We ran binary-encounter-Bethe (BEB) theory on G0W0 levels//ωB97X-D3(BJ) on gaseous InH(NMe2) (name: (dimethylamido)hydridoindium) (remark: not checked against measurements) and found that its electron energy at the peak of the ionisation cross section is 72 eV. When the reaction NiCp(NO)(g) + 4 SiH3Cl(g) → NiSi2(s) + 2 SiCl2(g) + 2 C2H2(g) + CO(g) + 5 H2(g) + NH3(g) is calculated with CCSD(T) with measured sublimation enthalpies and rev-vdW-DF2's formation energy of the solid, the change in enthalpy on reaction, ΔH, at 298 K is 2.92 eV.